According to DFT-r2SCAN, a Ga atom (bonded to 5 O; 3.56 Å from the defect) at interstitial H (charge -1; as H on metal; nearest metals Zn at 1.7 Å, Ga at 1.7 Å, Zn at 2.6 Å, Ga at 3.2 Å and In at 3.3 Å) in amorphous indium gallium zinc oxide with an atomic ratio of In:Ga:Zn = 1:1:2 (remark: not checked against measurements; a learned potential made the glass; usually not the lowest form at this charge; includes a lasting rearrangement of the glass; without the cell's charged background, about 0.2 eV higher per unit of positive charge; with the core hole its sign may differ) has an initial-state Ga 1s binding-energy shift (relative to its element's mean in the defect-free film) of 0.09 eV and an initial-state Ga 1s binding-energy shift (relative to the same atom without the defect) of 0.06 eV.

At the DD-r2SCAN level, the Sc_Hf-H_i complex in HfZrO4 (space group Pc) (ordered phase of the alloy, minimum-energy defect configuration at each q) (remark: not checked against measurements) shows a transition level above valence band (+1/0) of 0.94 eV, a pressure coefficient of the transition level's height above the valence band (+1/0) of -4 meV/GPa and a pressure coefficient of the transition level's depth below the conduction band (+1/0) of 17 meV/GPa.

According to harmonic transition-state theory on r2SCAN+rVV10//rev-vdW-DF2, the reaction Ni(CH2CHCH2)(Cp)* → Ni(CH2CHCH2)* + (Cp)* on Ni/Si-terminated NiSi(111) precovered with 2.6 N(CH3)2 per nm² (simulation cell of 1.16 nm² in the surface plane) (remark: the same calculation in rev-vdW-DF2 missed its lab check on clean surfaces' barriers; the layer rearranges into a higher form than its reference, and a lower one may exist; the barrier may be too high, as the path starts above the reactants' lowest state; may be too fast, as any rise to the separated fragments isn't counted) has a log10 of the forward rate constant in s⁻¹ (200 °C) of 3.5, a log10 of the forward rate constant in s⁻¹ (300 °C) of 5.1 and a log10 of the forward rate constant in s⁻¹ (400 °C) of 6.3.

According to a mean-field microkinetic model on RPBE//rev-vdW-DF2 (worse than guessing on published processes), Mo2N deposited by thermal ALD (MoO2Br2 pulse, then (CH3)3CNH2 pulse) on Mo/N-terminated β-Mo2N(001) (doses: 10 Pa for 2 s then 100 Pa for 10 s, with 5 s purges) (remark: this model missed its lab check; the model lacks some of a nitride's states, so a lack of growth may be false; no growth of Mo2N; that may be false, as this functional puts deposition too far uphill) has a net Mo growth per cycle (100 °C) of 0.00 atoms/nm², a net N growth per cycle (100 °C) of 0.00 atoms/nm², a net Mo growth per cycle (200 °C) of 0.00 atoms/nm², a net N growth per cycle (200 °C) of 0.00 atoms/nm², a net Mo growth per cycle (300 °C) of 0.00 atoms/nm² and a net N growth per cycle (300 °C) of 0.00 atoms/nm².

At the DFT-r2SCAN level, interstitial Cl (Cl_i) diffusion in cubic V (space group Im-3m) (highest saddle point along the three-dimensional migration path, Cl with 8 V in its first coordination shell) (remark: run without spin, though r2SCAN would give the crystal moments; rough, from a coarse k-mesh) shows a relaxation volume of 17.9 Å³.

According to r2SCAN ΔSCF on r2SCAN+rVV10 geometries, an O atom (bonded to C; O-C 1.18 Å; one of 4 alike) of intact adsorbed dicobalt hexacarbonyl tert-butylacetylene on clean Rh(111) (areal coverage of 1.01 per square nanometer) (remark: not checked against measurements; partly dissociated, with a bond stretched by over 18%; at best metastable, as a reacted form is lower) has a core-level O 1s binding-energy shift (relative to O bonded to C in gaseous CCTBA, after adding the adsorbate-free surface's work function) of -3.46 eV, an initial-state part of the O 1s shift (relative to O bonded to C in gaseous CCTBA, after adding the adsorbate-free surface's work function) of -0.85 eV and a final-state (screening) part of the O 1s shift (relative to O bonded to C in gaseous CCTBA, after adding the adsorbate-free surface's work function) of -2.61 eV.

At the r2SCAN+rVV10 level, the reaction O-H* + VO(OiPr)3 → O-VO(OiPr)2* + iPrOH (first ligand exchange) on hydroxylated m-HfO2(-111) with 2.3 terminal and 2.3 bridging OH groups per nm² (1.31 nm² slab cell) shows a zero-point correction to the activation barrier (from the adsorbed state) of -0.05 eV, a zero-point correction to the transition-state energy (relative to the separated reactants) of -0.04 eV, a zero-point correction to the adsorption energy before reaction of 0.01 eV and a zero-point correction to the reaction energy (from the separated reactants to the separated products) of 0.02 eV.

According to PBE0-D3(BJ)/SMD//B3LYP-D4, the aqueous oxidation of the Si-H bond of Si(OSiH3)(SiH3)2-H (a cluster model of silicon's native oxide) by peracetic acid with HF (3 extra explicit H2O, preassociated etchant at 1 mol/L, multistep oxidation) (remark: this method missed its lab check; the change with temperature is unreliable) has a log10 of the Eyring rate per bond in s⁻¹ (80 °C, 1 mol/L of preassociated etchant) of -2.7.

At the HSE06 ΔSCF on r2SCAN+rVV10 geometries level, a Cl atom (in ClH2Si; bonded to Si; accepting an H bond from O) of reacted SiH2Cl2 (split into ClH2Si (on O) and Cl (on Ta)) on amorphous Ta2O5 with 4.7 OH groups/nm² (areal coverage of 0.79 per square nanometer) (remark: not checked against measurements; one small patch, and a learned potential made the glass; the surface is metastable, as it has a lower form; other products may be lower) shows a core-level Cl 2p3/2 binding-energy shift (relative to Cl bonded to Si in gaseous SiH2Cl2) of -1.72 eV.

At the transition-state theory on r2SCAN+rVV10 with PBEsol's prefactor level, one adsorbed Hf atom at an A-type step (square, {100}-like step face) on Hf(0001) (remark: this method missed its lab check on barriers; the slab's magnetism may be an artefact) shows a rate per path of hopping along the step's foot (25 °C) of 4.0 s⁻¹, a rate per path of hopping along the step's foot (100 °C) of 940 s⁻¹, a rate per path of hopping along the step's foot (250 °C) of 470000 s⁻¹ and a rate per path of hopping along the step's foot (400 °C) of 1.5e+07 s⁻¹.

According to LAK on r2SCAN geometries, an O atom (bonded to 1 In, 1 Ga and 1 Zn; 2.55 Å from the defect) at interstitial H (charge -1; as H on metal; nearest metals Zn at 1.8 Å, Ga at 1.8 Å, Zn at 2.2 Å, Zn at 2.5 Å and Zn at 2.7 Å) in amorphous indium gallium zinc oxide with an atomic ratio of In:Ga:Zn = 1:1:4 (remark: such values missed their lab check; a learned potential made the glass; usually not the lowest form at this charge) has a quadrupole coupling C_Q of ¹⁷O of 4.73 MHz.

At the r2SCAN+rVV10 level, Ho-substituted polar orthorhombic Hf0.5Zr0.5O2 with Ho on 12.5% of cation sites and 3.12% of the O sites vacant to compensate it (no applied stress, one SQS realization with cell contents Hf14Zr14Ho4O62) shows an effective coordination number of Ho of 6.8, a mean bond length of Ho of 2.288 Å, an effective coordination number of Hf of 6.5, a mean bond length of Hf of 2.121 Å, an effective coordination number of Zr of 6.6 and a mean bond length of Zr of 2.143 Å.